Computed values

Compound & Symmetry & Theory & Result \\
\hline
double perovskite Sr2FeSbO6 & #14 & r²SCAN+U & Fe-site μ_spin magnitude (incl. SOC) 4.01 μB \\
C14H22N2NiO4S4 & #2 & r²SCAN+rVV10 & hole mass along an axis tilted 26° from [101] 11 m0; hole mass along an axis tilted 19° from [10−1] 26 m0; hole effective mass mh* at 12° from the b* axis 37 m0 \\
Ti2MnRh9 & P4/mmm & DFT (r2SCAN) & formation energy from the elements -0.5 eV atom⁻¹ \\
AgInGa2 & #11 & DFT (r2SCAN) & bare plasma frequency ωpl 7.39 eV; rms Fermi velocity ⟨v_F²⟩^(1/2) 11.3 ×10⁵ m/s; ρλ 10.6 ×10⁻¹⁶ Ω m²; lowest Drude plasma frequency 6.80 eV; largest principal value of ωp 7.92 eV; ρ0λ along the best axis 9.72 ×10⁻¹⁶ Ω m² \\
Zr2RuPt5 & Pbam & DFT (r2SCAN) & average volume per atom 16 Å³/atom \\
Sc4Co2CuZn & #166 & DFT (r2SCAN) & logarithmic volume derivative of the magnetic moment 1.65; bulk modulus B 90.7 GPa \\
Li4NpO5 & #87 & r²SCAN+U & Np-site μ_spin magnitude (incl. SOC) 0.92 μB \\
HoScO2Se & #11 & DFT (r2SCAN) & energy spacing of the two uppermost valence bands 0.28 eV \\
Na2ZnPH & #11 & DFT (r2SCAN) & electric field gradient (EFG) Vzz at zinc nuclei 3.97 ×10²¹ V/m²; EFG asymmetry parameter η at the Zn site 0.23; unsigned quadrupole coupling constant (QCC) of Zn 11.7 MHz; highest pure quadrupole resonance frequency of zinc 3.48 MHz; electric field gradient (EFG) Vzz at phosphorus nuclei -1.94 ×10²¹ V/m²; EFG asymmetry parameter η at the P site 0.31 \\
NaReO2F4 & #113 & r²SCAN+rVV10 & density-of-states mass of conduction electrons 22 m0; electron effective density of states (Nc) at 300 K 2.6e+21 cm⁻³; energy of the next conduction band above the lowest one 0.00 eV; energy spacing of the two uppermost valence bands 0.00 eV \\
BaPdCuIn & #160 & DFT (r2SCAN) & In 5s orbital occupancy per atom 1.4; band center ε_5s − EF of occupied In states -5.96 eV; In 5p orbital occupancy per atom 2.7; band center ε_5p − EF of occupied In states -2.38 eV \\
ScTaN2 & P63/mmc & DFT (r2SCAN) & elastic stiffness constant C11 586 GPa; elastic stiffness constant C12 160 GPa; elastic stiffness constant C13 139 GPa; elastic stiffness constant C33 586 GPa; elastic stiffness constant C44 203 GPa \\